Simulation summary

crystal & system & theory & remark & result \\
\hline
non-crystalline InGaZnO$_4$ & O atom (bonded to 2 In, 1 Ga and 1 Zn; to 3 In and 1 Zn without the defect; 3.08 Å from the defect) at interstitial H (charge -1; as a hydroxyl; nearest metals Zn at 2.4 Å, Ga at 2.7 Å, In at 2.8 Å, In at 2.9 Å and Zn at 3.3 Å) & HSE06 on r²SCAN geometries & such values missed their lab check; a learned potential made the glass; metals trap two of the electrons, and in HSE06 such forms are almost never as stable as charge +1; includes a lasting rearrangement of the glass & ¹⁷O C_Q 4.71 MHz \\
In-Ga-Zn oxide (amorphous, 2:1:1 metal atomic ratio) & O atom (bonded to 1 In and 2 Ga at 1.88 to 2.15 Å), pristine, quenched model 5 & r²SCAN with semicore states & such values missed their lab check; a learned potential made the glass & ¹⁷O C_Q 4.40 MHz \\
In-Ga-O in the amorphous phase (In:Ga at. ratio 1:1) & O atom (bonded to 1 In and 3 Ga at 1.85 to 2.58 Å), pristine, quenched model 2 & r2SCAN meta-GGA & such values missed their lab check; a learned potential made the glass & ¹⁷O C_Q -4.32 MHz; asymmetry parameter η of the electric field gradient tensor 0.84 \\
In-Ga-Zn oxide (amorphous, 5:1:6 metal atomic ratio) & O atom (bonded to 2 In, 1 Ga and 1 Zn; to 1 In, 1 Ga and 2 Zn without the defect; 4.00 Å from the defect) at interstitial H (charge -1; as a hydroxyl; nearest metals Zn at 2.4 Å, Zn at 2.5 Å, Zn at 2.5 Å, Ga at 2.7 Å and In at 2.8 Å) & r2SCAN meta-GGA & such values missed their lab check; a learned potential made the glass; it may ionize in a larger cell; metals trap two of the electrons, and in HSE06 such forms are almost never as stable as charge +1; includes a lasting rearrangement of the glass; the sign means little, as η is near 1 & ¹⁷O C_Q 3.40 MHz; asymmetry parameter η of the electric field gradient tensor 0.93 \\
In-Ga-O in the amorphous phase (In:Ga at. ratio 3:1) & O atom (bonded to 3 In and 1 Ga; 2.75 Å from the defect) at an O vacancy holding one H (charge -1; as H on metal; the missing O was bonded to 1 In and 2 Ga; nearest metals Ga at 1.8 Å, In at 2.0 Å, Ga at 2.7 Å, Ga at 3.0 Å and Ga at 3.5 Å) & r2SCAN meta-GGA & such values missed their lab check; a learned potential made the glass; it may ionize in a larger cell; metals trap two of the electrons, and in HSE06 such forms are almost never as stable as charge +1 & ¹⁷O C_Q 3.35 MHz; asymmetry parameter η of the electric field gradient tensor 0.53 \\
non-crystalline Ga$_2$O$_3$ & O atom (bonded to 3 Ga; 3.75 Å from the defect) at interstitial H (charge +1; as a hydroxyl; nearest metals Ga at 2.4 Å, Ga at 2.5 Å, Ga at 2.6 Å, Ga at 2.6 Å and Ga at 2.7 Å) & LAK on r²SCAN geometries & such values missed their lab check; a learned potential made the glass & ¹⁷O C_Q 3.88 MHz \\
In-Ga-Zn oxide (amorphous, 1:3:6 metal atomic ratio) & O atom (bonded to 1 Ga and 3 Zn; 3.30 Å from the defect) at an O vacancy holding two H (charge 0; as two H on metals; the missing O was bonded to 1 Ga and 3 Zn; nearest metals Ga at 1.9 Å, Zn at 2.0 Å, Zn at 2.0 Å, Zn at 2.3 Å and Ga at 3.4 Å) & LAK on r²SCAN geometries & such values missed their lab check; a learned potential made the glass & ¹⁷O C_Q -3.31 MHz \\
In-Ga-Zn oxide (amorphous, 3:1:2 metal atomic ratio) & O atom (bonded to 2 Ga and 2 Zn; 2.98 Å from the defect) at an O vacancy holding two H (charge 0; as two H on metals; the missing O was bonded to 2 In and 1 Ga; nearest metals In at 1.8 Å, Ga at 2.1 Å, In at 2.4 Å, Ga at 3.1 Å and Zn at 3.4 Å) & HSE06 on r²SCAN geometries & such values missed their lab check; a learned potential made the glass; includes a lasting rearrangement of the glass & ¹⁷O C_Q -3.57 MHz \\
In-Zn-O in the amorphous phase (In:Zn at. ratio 1:5) & O atom (bonded to 4 Zn; 3.90 Å from the defect) at interstitial H (charge +1; as a hydroxyl; nearest metals Zn at 2.5 Å, Zn at 2.5 Å, Zn at 2.6 Å, Zn at 2.7 Å and Zn at 2.8 Å) & HSE06 on r²SCAN geometries & such values missed their lab check; a learned potential made the glass; includes a lasting rearrangement of the glass & ¹⁷O C_Q 1.54 MHz \\
In-Ga-Zn oxide (amorphous, 1:1:2 metal atomic ratio) & O atom (bonded to 1 In, 1 Ga and 2 Zn at 1.94 to 2.18 Å), pristine, quenched model 3 & HSE06 on r²SCAN geometries & such values missed their lab check; a learned potential made the glass & ¹⁷O C_Q 0.92 MHz \\
In-Ga-Zn oxide (amorphous, 4:2:3 metal atomic ratio) & O atom (bonded to 3 In at 2.09 to 2.15 Å) (the higher in coupling of 2 such), pristine, quenched model 3 & r²SCAN with semicore states & such values missed their lab check; a learned potential made the glass & ¹⁷O C_Q 5.49 MHz \\
In-Ga-Zn oxide (amorphous, 2:1:2 metal atomic ratio) & O atom (bonded to 2 Ga and 1 Zn; 2.87 Å from the defect) at an O vacancy (charge +2; the missing O was bonded to 2 Ga and 1 Zn; nearest metals Zn at 2.1 Å, Ga at 2.3 Å, Ga at 2.8 Å, Zn at 3.1 Å and In at 3.1 Å) & HSE06 on r²SCAN geometries & such values missed their lab check; a learned potential made the glass & ¹⁷O C_Q 5.86 MHz \\